wurtzite ZnO (space group P63mc), S on O's site next to a vacancy of Zn, charge -1, spin 1/2, about Cs symmetry, nucleus: Zn with 3 O at 1.94 to 1.96 Å and 1 S at 2.31 Å, 2.31 Å from the atom with the most spin; DD-PBE0 on HSE06 geometries (remark: this charge is never the stable one; the isotropic part lacks core polarization); isotropic ⁶⁷Zn hyperfine coupling a -6.41 MHz; axial ⁶⁷Zn hyperfine coupling b (A∥ = a + 2b) 2.33 MHz